Calculated properties

Within r2SCAN+U, MnPtO3 [R-3] is found to have an atomic volume of 11.4 Å³ per atom.
Within r2SCAN, Y2O3 [R-3c] is found to have a total magnetic moment per atom of 0.00 Bohr magnetons per atom.
Os3Al2Ge3 [P-4n2] was studied in r2SCAN, where its ΔEf equals -0.23 eV/atom.
Within r2SCAN, Mg4Nb2WO12 [R-3] is found to have an atomic volume of 10.6 Å³ per atom.
Within r2SCAN+rVV10, Si2TeS3 [P222_1] is found to have a BTE-calculated LTC along the a axis at 300 K using r2SCAN of 4.18 W/(m·K), a b-axis κl at T = 300 K obtained by solving the BTE with the r²SCAN functional of 3.81 W/(m·K), a c-axis lattice thermal conductivity at 300 K from the Boltzmann transport equation with r2SCAN of 4.48 W/(m·K), a cutoff MFP giving half of the total lattice thermal conductivity at 300 K by the BTE with the r2SCAN meta-GGA of 28.1 nm, a Tr(κL)/3 of the isotopically pure material at 300 K (BTE, r2SCAN functional) of 4.29 W/(m·K) and a proportion of heat-carrying phonon scattering due to four-phonon interactions in an r2SCAN BTE calculation at 300 K of 12.5 %.
A (331)-oriented surface of Nb3W [Fm-3m] was studied in PBEsol, where its work function φ equals 4.23 eV.
Within r2SCAN with the coupling to phonons, Ti2V2C3 [Cmmm] is found to have a γ (r2SCAN) of 7.83 mJ/(mol K²).
Zr4O7F [Imm2] was studied in r2SCAN, where its max. atomic moment equals 0.19 μ_B, its Js equals 0.04 T and its energetic preference for ferromagnetism over the lowest-lying alternative ordering equals -5 meV per magnetic atom.